ZrCuGaSe3 in Cmcm by GGA-PBEsol -> E_form -0.8 eV atom⁻¹
CeSbTe in P4/nmm, #129 by DFT-LDA (remark: doubtful: it includes the strain energy of another functional's geometry) -> E_form -1.1 eV atom⁻¹
Co8Cu4NiPd2Pt in I4/mmm, #139 by HSE06 hybrid DFT (remark: doubtful: it includes the strain energy of another functional's geometry) -> E_form -0.1 eV atom⁻¹
Nb6Ni7 in R-3m, #166 by SevenNet-0 (machine-learned potential) -> E_form -0.2 eV atom⁻¹
La2Zn3Ga2 in C2/m by BEEF-vdW (remark: doubtful: it includes the strain energy of another functional's geometry) -> E_form -0.5 eV atom⁻¹
Ru2Te3 in R-3, #148 by PET-OMat-S (machine-learned potential) -> E_form -0.1 eV atom⁻¹
Cd4PdPtCu6 in R-3m by PET-OMat-S (machine-learned potential) -> E_form -0.1 eV atom⁻¹
Al3CoLa3Si2 in P-62m, #189 by r²SCAN-L (remark: doubtful: it includes the strain energy of another functional's geometry) -> E_form -0.6 eV atom⁻¹